Calculated properties

According to HSE06 on r²SCAN geometries, an O atom (bonded to 2 In and 2 Zn; 2.73 Å from the defect) at interstitial H (charge -1; as H on metal; nearest metals Zn at 1.6 Å, Zn at 1.8 Å, Ga at 3.0 Å, Zn at 3.4 Å and Zn at 3.4 Å) in amorphous InGaZnO4 (cooled at 3 K/ps) (remark: such values missed their lab check; a learned potential made the glass; usually not the lowest form at this charge; includes a lasting rearrangement of the glass) has an oxygen-17 quadrupolar coupling C_Q of 3.70 MHz.